Computed values

Sn₄NiLa₂ in Amm2 / r2SCAN+rVV10 (remark: doubtful: it includes the strain energy of another functional's geometry) / formation energy from the elements -0.75 eV/atom
Ra4TeSH4 in Cmmm / DFT-HSE06 / formation energy from the elements -1.03 eV/atom
WMoSe2Te2 in Cm / r2SCAN+D3(BJ) / formation energy from the elements -0.43 eV/atom
Cs2K2ZnBi2 in R-3m / DFT-PBEsol / formation energy from the elements -0.35 eV/atom
Ti3Co2IrRh3Al3 in Imm2 / DFT-r2SCAN / formation energy from the elements -0.88 eV/atom
ordered TiSi₀.₅Ge₁.₅ in C2 / PET-MAD-S 1.6 (machine-learned potential) / formation energy from the elements -0.42 eV/atom
Ru₂OsFeTa₁₂ in Cm / DFT-HSE06 / formation energy from the elements -0.19 eV/atom
Pd₃K₂Te₄ in Fmmm / DFT-HSE06 / formation energy from the elements -0.81 eV/atom
PdRbCsH₄ in P4̄n2 / DFT-r2SCAN / formation energy from the elements -0.35 eV/atom
PoSe₃ in Im3̄m / r2SCAN+SOC (remark: doubtful: it includes the strain energy of another functional's geometry) / formation energy from the elements 0.17 eV/atom
PdNi₃Co₄ in P6̄m2 / DFT-PBEsol / formation energy from the elements 0.04 eV/atom
Co5Ni3B4 in Amm2 / DFT-PBEsol / formation energy from the elements -0.31 eV/atom
ordered Cd₀.₄Hg₀.₆S₀.₂Te₀.₈ in Cm / DFT-r2SCAN / formation energy from the elements -0.35 eV/atom
Ti5Sn in Cmmm / PET-OMat-S (machine-learned potential) / formation energy from the elements -0.20 eV/atom
Ni₃Co in P6̄m2 / SevenNet-0 (machine-learned potential) / formation energy from the elements 0.04 eV/atom
Pd₂RuSc₃ in P4/mmm / r2SCAN+rVV10 (remark: doubtful: it includes the strain energy of another functional's geometry) / formation energy from the elements -0.87 eV/atom
Pb₄CaS₅ in Immm / PET-OMat-S (machine-learned potential) / formation energy from the elements -0.86 eV/atom
AuLaSTe in R3̄m / rVV10 / formation energy from the elements -1.27 eV/atom
Bi₃Li₃La₃Sb in Cc / DFT-PBEsol / formation energy from the elements -0.80 eV/atom
ordered Al₀.₂In₀.₂Ga₀.₆P in Cm / DFT-HSE06 / formation energy from the elements -0.51 eV/atom
Nb4Se7S in P3m1 / rVV10 / formation energy from the elements -0.82 eV/atom
Ca₂SiSe₄ in Cmmm / PET-OMat-S (machine-learned potential) / formation energy from the elements -1.16 eV/atom
SnAg₂Se₃ in Cmc2₁ / DFT-r2SCAN / formation energy from the elements -0.29 eV/atom
Ta10BiSb in C2/m / DFT-HSE06 (remark: doubtful: it includes the strain energy of another functional's geometry) / formation energy from the elements -0.03 eV/atom